formula & space group & functional & volume [Å³ per atom] \\
\hline
Cu4TiSc5 & No. 123 & r²SCAN & 17.8 \\
PdNiSc & No. 12 & r²SCAN & 14.9 \\